Simulation summary

When Mo((CH3)3CN)2(N(CH3)2)2 adsorbed on Mo(321) precovered with 1.8 (CH3)3CN per nm² (1.67 nm² cell) is calculated with optB88-vdW//rev-vdW-DF2 (remark: the same calculation in rev-vdW-DF2 missed its lab check on clean surfaces; it may split as it lands), the adsorption energy (negative if bound) is -3.93 eV.
When Si(OEt)4 adsorbed on chlorinated rutile TiO2(110), with 2.6 terminal Cl and 2.6 bridging Cl per nm² (coverage 0.87 per nm², intact) is calculated with RPBE-D3//r2SCAN+rVV10 (remark: not checked against measurements; depends on the slab's thickness), the adsorption energy (negative if bound) is -0.96 eV.
We ran r2SCAN+rVV10//rev-vdW-DF2 on SiHCl3 on CO-covered, Si-terminated NiSi2(111) (CO coverage 7.8 nm⁻²) (1.15 nm² cell) (remark: the same calculation in rev-vdW-DF2 missed its lab check on clean surfaces; the surface itself rearranges; the layer rearranges into a lower form than its reference; the layer is metastable) and found that its adsorption energy (negative if bound) is -0.47 eV and its change in adsorption energy from the clean surface (positive if weaker) is -0.06 eV.
We ran r2SCAN+rVV10//rev-vdW-DF2 on SiH4 adsorbed on Si-terminated tetragonal MoSi2(112) precovered with 5.6 I per nm² (1.24 nm² cell) (remark: the same calculation in rev-vdW-DF2 missed its lab check on clean surfaces; the surface itself rearranges; the search may have missed a lower arrangement of the layer) and found that its adsorption energy (negative if bound) is -0.26 eV and its change in adsorption energy from the clean surface (positive if weaker) is -0.04 eV.
We ran r2SCAN+rVV10//rev-vdW-DF2 on Ni(PF3)4 adsorbed on (110)-oriented, Al/Ni-terminated NiAl after prior adsorption of 4.9 C2H5 per nm² (1.64 nm² cell) (remark: the same calculation in rev-vdW-DF2 missed its lab check on clean surfaces) and found that its adsorption energy (negative if bound) is -0.56 eV and its change in adsorption energy from the clean surface (positive if weaker) is -0.04 eV.
When aniline adsorbed on bare monoclinic ZrO2(001) (coverage 0.93 per nm², intact) is calculated with r2SCAN+rVV10 (remark: the surface is metastable, as it has a lower form), the adsorption energy (negative if bound) is -1.54 eV.
When RhH(CO)4 on H/Rh(111) at an H precoverage of 9.9 atoms/nm² (1.01 nm² cell) is calculated with rev-vdW-DF2 (remark: this method missed its lab check on clean surfaces; an adsorbed state may be short-lived; it may split as it lands), the adsorption energy (negative if bound) is -3.42 eV.
When Co(acac)2 adsorbed on Co/Si-terminated CoSi(100) precovered with 1.9 acac per nm² (1.56 nm² cell, acac: acetylacetonate) is calculated with optB88-vdW//rev-vdW-DF2 (remark: the same calculation in rev-vdW-DF2 missed its lab check on clean surfaces), the adsorption energy (negative if bound) is -1.31 eV.